Computed values

| Formula | Symmetry | Functional | Result | lab value |
|---|---|---|---|---|
| Ag13Cd3 | Amm2 | r2SCAN+D4 | crystal density 10.30 g/cc; ΔE vs. competing phases 6 meV per atom; N(EF) 0.28 per eV per atom | - |
| MgO3Pb2 | Pnma | r²SCAN | crystal density 7.90 g/cc; ΔE vs. competing phases 91 meV per atom; cohesive energy 4.36 eV per atom | - |
| Cu2PbSTe2 | Imm2 | r²SCAN | crystal density 6.41 g/cc; ΔE vs. competing phases 95 meV per atom; cohesive energy 3.22 eV per atom; N(EF) 0.46 per eV per atom | - |
| YRuO3 | Pnma | r²SCAN | crystal density 6.91 g/cc; ΔE vs. competing phases 76 meV per atom; cohesive energy 6.23 eV per atom | - |
| Al5BaCuPd | Imm2 | r²SCAN | crystal density 4.76 g/cc; ΔE vs. competing phases -3 meV per atom; cohesive energy 3.97 eV per atom; N(EF) 0.29 per eV per atom | - |
| stannite Cu2ZnGeSe4 | I-42m | r²SCAN | crystal density 5.54 g/cc; ΔE vs. competing phases 8 meV per atom; cohesive energy 3.34 eV per atom | density = 5.52 g/cm³ (stannite, X-ray) |
| AsInTe3 | R3m | rev-vdW-DF2 | crystal density 6.45 g/cc; ΔE vs. competing phases 21 meV per atom | - |
| CdLaTl | P63/mmc | r²SCAN | crystal density 8.91 g/cc; ΔE vs. competing phases 57 meV per atom; cohesive energy 2.83 eV per atom; N(EF) 0.49 per eV per atom | - |
| Cu2MgPd6 | P42/mnm | r²SCAN | crystal density 10.21 g/cc; ΔE vs. competing phases 25 meV per atom; cohesive energy 4.04 eV per atom; N(EF) 0.65 per eV per atom | - |
| NbO6Ti2 | P42/mnm | r²SCAN | crystal density 4.81 g/cc; ΔE vs. competing phases 11 meV per atom; cohesive energy 6.79 eV per atom; N(EF) 0.33 per eV per atom | - |
| ScHfPt6 | P63/mmc | r²SCAN | crystal density 18.13 g/cc; ΔE vs. competing phases 33 meV per atom; cohesive energy 6.68 eV per atom; N(EF) 0.62 per eV per atom | - |
| KSr6 | R-3 | r²SCAN | crystal density 2.30 g/cc; cohesive energy 1.62 eV per atom; N(EF) 0.68 per eV per atom | - |